[r2SCANh] TlInP2Se6 (P-1): computed Eg^dir = 2.51 eV
[HLE17] chalcopyrite LiInTe2 (I-42d), on the r2SCAN+rVV10 structure: computed band gap Eg = 1.88 eV [experiment: band gap = 1.46 eV (chalcopyrite)]